Computed values

- CdBaF4 in Cmc2_1: r²SCAN+D3(BJ)-ATM average electronic part of the relative permittivity 2.375, direction-averaged n(0) 1.541
- Ga2Mg2Se5 in P-3m1: PBEsol+D3(BJ) hole conductivity effective mass (directional harmonic mean) 0.456 m_e
- Pb6S5Se in P-3m1: DFT-PBEsol calculated band gap E_g 0.18 eV
- ordered Si0.25Ge0.75S1.5Se0.5 in P1: HSE06+D3(BJ) average electron effective mass 0.67 m_e
- SnY2Se in R-3m: DFT-PBEsol incompressibility 66 GPa
- Pd5Ge in R32, lattice parameters set to Pd5Sn values: DFT (r2SCAN) density of states within about 0.2 eV of the Fermi energy 0.765 states/eV per atom
- Cd3Zn2Se2Te3 in R3m, -0.75% biaxial strain in the (0001) plane: hybrid DFT (HSE06) out-of-plane strain normal to (0001) 0.536 %
- Au2VTi5 in P-4m2: mBEEF cell volume per atom 15.8 A^3/atom
- Pd4InGaAl4 in C2/m, -1% uniaxial strain along [001]: DFT-PBEsol density of states within about 0.2 eV of the Fermi energy 0.255 states/eV per atom, E(ε) − E(0) 0.764 meV atom⁻¹, applied uniaxial stress (σ > 0 for tension) -1.481 GPa
- CuAgHf2 in P4/mmm: LDA+SOC density of states within about 0.2 eV of the Fermi energy 1.074 states/eV per atom, avg. Fermi velocity v_F 4.005 10⁵ m/s
- SrO in P63/mmc, on the lattice of BaO: MN12-SX calculated band gap E_g 3.20 eV; vs expt.: unstrained SrO (rock-salt, Fm-3m): band gap 5.9 eV
- ZnAgMg in I4mm: HISS (remark: doubtful: the k-mesh, or the interpolation on it, may be too coarse) density of states within about 0.2 eV of the Fermi energy 0.226 states/eV per atom, avg. Fermi velocity v_F 12.48 10⁵ m/s
- Cu8Ir in I4/mmm, +0.75% axial strain in the [110] direction: PET-MAD-S 1.6 (machine-learned potential) cell volume per atom 11.9 A^3/atom
- PdCaO3 in C2/m: vdW-DF average electron effective mass 2.19 m_e
- CaLaS2F in P4/nmm: vdW-DF-cx enthalpy of formation -2.89 eV atom⁻¹
- Pb2CdI6 in P-31m: r²SCAN+rVV10 (remark: doubtful: it includes the strain energy of another functional's geometry) enthalpy of formation -0.98 eV atom⁻¹
- AlKS3 in Cmc2_1: DFT-PBEsol (remark: without LO-TO splitting) highest phonon wavenumber at q = 0 (without LO–TO splitting) 440 1/cm
- beta-gallium sesquioxide, biaxial ε_∥ = +1.5%, (010) plane: vdW-DF-cx calculated band gap E_g 1.78 eV; vs expt.: unstrained Ga2O3 (C2/m): band gap 4.9 eV (direct)
- ordered Cs0.25Rb0.75Sr0.5Ca0.5As in Fmm2, pressure: 0.5 GPa: optB88-vdW calculated direct band gap 1.212 eV
- Fr2TlGaCl6 in Fm-3m, on the lattice of Fr2TlInCl6: hybrid DFT (HSE06) (remark: without LO-TO splitting) highest phonon wavenumber at q = 0 (without LO–TO splitting) 269 1/cm
- Cd3PbTe4 in Cm: DFT (r2SCAN) lowest zone-centre optic mode frequency (negative when imaginary) 19.21 1/cm
- HfVS4 in P-6m2, lattice parameters set to WHfS4 values: PBEsol+DMFT long-time d-shell moment in the paramagnet (maximum over sites) 0.596 Bohr magnetons, largest instantaneous d-shell moment m_inst 1.832 Bohr magnetons, quasi-particle mass in units of the bare band mass 1.626
- Sc3LuS4F4 in I4mm: hybrid DFT (HSE06) highest Gamma-point phonon wavenumber of the calculated cell 430.5 1/cm, ΔE_mix vs. P4/nmm ScSF and P4/nmm LuSF 12.05 meV atom⁻¹
- ordered VSe1.25S0.75 in Cm: r²SCAN+D3(BJ) magnetic moment per atom 0.35 Bohr magnetons per atom
- XeF2 (xenon(II) fluoride) in I4/mmm: HSE06+D3 a 4.393 angstrom, lattice constant c 7.152 angstrom, theoretical density 4.072 g/cm3, average nearest-neighbour interatomic distance 1.995 angstrom; vs expt.: a = 4.315, c = 6.99 Å (tetragonal, single crystal, X-ray and neutron diffraction), density 4.32 g/cm³ (body-centred tetragonal, 298 K)
- BaPdHgGa in R3m: hybrid DFT (HSE06) (remark: without LO-TO splitting) highest phonon wavenumber at q = 0 (without LO–TO splitting) 158 1/cm
- ZnCdMg4O6 in P-3m1: vdW-DF3-opt2 average electron effective mass 0.37 m_e
- AlZn2AgTe4 in I-42m, pressure: 1.5 GPa: hybrid DFT (HSE06) calculated band gap E_g 2.11 eV
- AgRh2Ru in P4/mmm: mBEEF enthalpy of formation 0.14 eV atom⁻¹
- PtMg3Si3Ge2 in P-62m: r²SCAN+rVV10 enthalpy of formation -0.17 eV atom⁻¹
- AlLaH6 in Fm-3m: PET-MAD-S 1.6 (machine-learned potential) lowest zone-centre optic mode frequency (negative when imaginary) -179.3 1/cm
- L1₂-ordered AgPd3, biaxial ε_∥ = -1.5%, (001) plane: hybrid DFT (HSE06) (remark: without LO-TO splitting) highest phonon wavenumber at q = 0 (without LO–TO splitting) 215 1/cm